Calculated properties

## LaAu2BiS4 in P2/m
MACE-MPA-0 (machine-learned potential) results
remark: doubtful: it relaxed to a cell whose proportions differ from the given one's by over 8%
frequency of the lowest Γ-point optical mode (negative values denote imaginary frequencies): -66.21 cm⁻¹